Computed values

compound  space group  method  remark  electron effective mass m* [m₀]
KClF2  C2/m  PBEsol  -  1.41
InSbS4  C2/m  rVV10  doubtful  0.25
MgGeTe2  P6_3mc  r2SCAN+rVV10  -  0.30
SrPbAlTaO6  F-43m  r2SCAN  -  0.47
MgPtO3  R3c  PBEsol  -  2.11
Li2CaCl2Br2  Cmmm  PBEsol  -  0.64
SiGeS2Se2  Imma  r2SCAN+D3(BJ)  -  0.33
Ba2BO3Cl  P-3m1  TM  -  0.60
MgCd2Zn3O6  R3  PBEsol  -  0.13
AuGaS2  I-42m  r2SCAN  -  0.92
Ag2HgBr2I2  P1  mTASK  -  0.54
Ga2Y3N5  R3m  r2SCAN+D3(BJ)-ATM  -  0.18